DFT results

DFT-r2SCAN predicts that Pd8CuAu intermetallic (space group Cmmm) has an average bond length from Au to its 12 closest atoms of 2.751 Å.
DFT-r2SCAN predicts that Nb3Cu2AuZn6 intermetallic (space group Cmmm) has an average bond length from Au to its 12 closest atoms of 2.711 Å.